First-principles data

compound, case, functional, remark, result
"hydrogenated amorphous silicon carbonitride (a-SiCN:H, 39 at.% H, Si₃₆N₂₂C₂₈H₅₄ cell)", "reaction Si-CH3 + HF → Si-F + CH4 of one molecule with one Si-CH3 bond, prior to the molecule's approach to one 1.86 Å bond taken as typical, where the attacked silicon bonds to 3 N and 1 C and the departing carbon to 3 H and 1 Si, making angles of 109°, 112° and 113° with the bond", r²SCAN+rVV10, the glass is a bond-switching model, Bader charge on Si at the site of attack 3.03 e; Bader effective charge of the departing C atom -0.72 e
OSG (SiCOH) with two methyl groups per three Si atoms (modeled as Si₂₇C₁₈O₄₅H₅₄), "reaction Si-CH3 + H2S → Si-SH + CH4 of one molecule with one Si-CH3 bond, at the saddle point for one representative bond, initial d(Si–C) = 1.85 Å, attacked Si bound to 3 O + 1 C, leaving C to 3 H + 1 Si, initial angles to the bond at C = 108°, 112°, 113°", r²SCAN+rVV10, the glass is a bond-switching model, Bader charge on Si at the site of attack 3.14 e; Bader effective charge of the departing C atom -0.52 e; Bader charge of the molecule-derived S -0.53 e; QTAIM charge of the transferred H atom 0.07 e